DFT results

Zn6STe5 in P3m1 by PET-MAD-S 1.6 (machine-learned potential) => V/N 27.0 Å^3/atom